Simulation summary

Au impurity at the bcc-Mo Σ11(332)[1-10] STGB (substituting for Mo 3.8 Å from the boundary plane, one solute atom per 0.93 nm²) was studied in DFT-r2SCAN (remark: this method missed its lab check), where its dopant or impurity segregation energy, bulk Mo substitutional site as zero (negative if trapped) equals -0.45 eV.